We ran r²SCAN on r²SCAN+rVV10 geometries on a vacuum-separated Hf0.5Zr0.5O2 (101) slab containing 6 cation planes and constructed from the tetragonal structure (space group P42/nmc) (indexed on a 3.6 × 3.6 × 5.2 Å cell, Hf and Zr in alternate planes, bare, doped with 1 La for Hf and 1 interstitial H per 45 Å² cell, dopants in the outermost cation layer) (remark: not checked against measurements) and found that its dopant formation energy with H2O and hexagonal La2O3 as sources and monoclinic HfO2 as sink is -2.416 eV per La and its Δ(E_vac,near − E_vac,far) on doping (faces near to and far from the dopants) is -1.22 eV. We ran optB88-vdW//r²SCAN+rVV10 on tricarbonyl(trimethylenemethane)ruthenium adsorbed on a full inhibitor layer of 1,3-dimethylimidazol-2-ylidene (bound by IMe → C5H7N2* + ½ H2; 3.8 per nm²), less one molecule per cell, on Ru(0001) (clean surface) (1.57 nm² cell) (remark: not checked against measurements; the adsorbed precursor has a lower state, perhaps behind a barrier) and found that its energy change on adsorption of the intact molecule (negative if bound) is -0.98 eV. We ran DFT (r2SCAN) on an O atom (bonded to 2 In and 2 Zn; to 2 In and 1 Zn without the defect; 3.08 Å from the defect) at interstitial H (charge +1; as a hydroxyl; nearest metals Zn at 2.4 Å, Zn at 2.6 Å, In at 2.7 Å, Ga at 3.0 Å and In at 3.0 Å) in a-InGaZnO4 obtained at a quenching rate of 270 K ps⁻¹ (remark: not checked against measurements; a learned potential made the glass; includes a lasting rearrangement of the glass; without the cell's charged background, about 0.2 eV higher per unit of positive charge; with the core hole its sign may differ) and found that its initial-state O 1s core-level shift (CLS) from the mean O binding energy in the defect-free film is -0.14 eV and its O 1s binding energy shift without final-state effects, relative to the same atom in the absence of the defect is 0.21 eV. When a vacuum-separated Hf0.5Zr0.5O2 (112) slab containing 8 cation planes and constructed from the tetragonal structure (space group P42/nmc) (indexed on a 3.6 × 3.6 × 5.2 Å cell, Hf and Zr in alternate planes, with 3 × (O added as a peroxide) on each face per 37 Å² cell) is calculated with LDA on r²SCAN+rVV10 geometries (remark: not checked against measurements), the bulk energy of the parent phase with respect to monoclinic P21/c bulk is 84.7 meV per cation.